{"formula": "ScSbSe", "sg": "I4/mmm", "xc": "PET-OMat-S (machine-learned potential)", "volume [Å³ per atom]": 23.5}
{"formula": "orthorhombic RbNa2P", "sg": "Pmmn", "xc": "r2SCAN", "formation energy [eV per atom]": -0.40}
{"formula": "monoclinic BeIn2SnAs2P2", "sg": "C2", "xc": "HSE06", "computed band gap [eV]": 1.28}
{"formula": "cubic PdNiIn2", "sg": "Fm-3m", "xc": "PET-OMat-S (machine-learned potential)", "lowest optical phonon at the zone centre (negative if imaginary) [cm⁻¹]": 91.97}
{"formula": "hexagonal PbAt2", "sg": "P63mc", "xc": "LDA", "hole mass (harmonic mean over directions) [m_e]": 0.356, "shear modulus (Hill average) [GPa]": 8.04, "Young's modulus (Hill average) [GPa]": 20.89, "elastic constant C11 [GPa]": 30.15, "elastic constant C12 [GPa]": 12.83}
{"formula": "tetragonal Ru3AgCu2", "sg": "P4/mmm", "xc": "HSE06", "density of states within about 0.2 eV of the Fermi level [states/eV per atom]": 0.789}
{"formula": "In6As5Sb", "sg": "Pmm2", "xc": "r2SCAN", "volume [Å³ per atom]": 29.6}
{"formula": "orthorhombic Ta2O5 (tantalum pentoxide)", "sg": "Cmmm", "case": "under 3 GPa pressure", "xc": "HSE06+BSE", "binding energy of the lowest direct exciton [eV]": 0.507, "refractive index at 589 nm with excitons": 2.364, "measured": "Ta2O5 (phase not stated) at ambient pressure: refractive index 2.27 (at 488 nm)"}
{"formula": "Ta3NbNi4Ga4", "sg": "P-43m", "xc": "PBEsol", "formation energy [eV per atom]": -0.37}
{"formula": "orthorhombic VW2MoSi8", "sg": "Pmmm", "xc": "PBEsol", "remark": "without LO-TO splitting", "highest zone-center phonon frequency [cm⁻¹]": 458}
{"formula": "tetragonal TlInSeCl6", "sg": "I-4", "xc": "HSE06", "computed band gap [eV]": 2.91}
{"formula": "orthorhombic ordered Hf0.5Zr0.25Ti0.25N", "sg": "Pmm2", "xc": "PBEsol+DMFT", "largest lasting moment of a d shell in the paramagnet [μB]": 0.161, "largest instantaneous moment of a d shell [μB]": 1.466, "mass enhancement of the quasiparticles": 1.123}
{"formula": "tetragonal BaAl2O4 (barium aluminate)", "sg": "I41/a", "xc": "r2SCAN", "lowest optical phonon at the zone centre (negative if imaginary) [cm⁻¹]": -99.77, "mean electronic relative permittivity": 3.539, "long-wavelength refractive index (mean over directions)": 1.881, "birefringence (extraordinary less ordinary index)": -0.032, "measured": "BaAl2O4 (P63): refractive index 1.683 (at 589 nm)"}
{"formula": "tetragonal BeAg2TiS4", "sg": "I-42m", "case": "uniaxial [100] strain of -3%", "xc": "PBEsol", "remark": "without LO-TO splitting", "highest zone-center phonon frequency [cm⁻¹]": 486}
{"formula": "rhombohedral Na2TaBiO6", "sg": "R3", "xc": "PBEsol", "remark": "without LO-TO splitting", "highest zone-center phonon frequency [cm⁻¹]": 802}
{"formula": "trigonal RbPbIrH6", "sg": "P3m1", "xc": "r2SCAN", "volume [Å³ per atom]": 14.4}
{"formula": "TaTiGe2Si2", "sg": "C2/m", "xc": "r2SCAN", "volume [Å³ per atom]": 15.2}
{"formula": "monoclinic CaC2N2Se2", "sg": "C2/c", "xc": "MACE-MPA-0+D3(BJ) (machine-learned potential)", "volume [Å³ per atom]": 19.1}
{"formula": "triclinic HgGa2SeTe3", "sg": "P1", "xc": "PET-OMat-S (machine-learned potential)", "remark": "without LO-TO splitting", "highest zone-center phonon frequency [cm⁻¹]": 216}
{"formula": "monoclinic MnFe2Pt3", "sg": "P2/m", "xc": "PET-OMat-S (machine-learned potential)", "remark": "not the ground state", "bulk modulus [GPa]": 178}
{"formula": "rhombohedral ordered Ba0.5Ca0.5S", "sg": "R-3m", "xc": "PBEsol+D3", "volume [Å³ per atom]": 26.5}
{"formula": "InScB2N4", "sg": "I-42m", "xc": "TASK", "computed smallest direct gap [eV]": 3.167}
{"formula": "orthorhombic ordered Sc0.5Al0.5N", "sg": "Amm2", "xc": "PBE0", "computed band gap [eV]": 2.37}
{"formula": "Ge2STe", "sg": "Cm", "case": "-1% biaxial strain in the (001) plane", "xc": "WC", "volume [Å³ per atom]": 22.5}